Calculated properties

Calculations on NaAgN2O4 (Cm) with PBE+D3(BJ) (remark: doubtful: it includes the strain energy of another functional's geometry) yield a ΔEf of -0.5 eV atom⁻¹.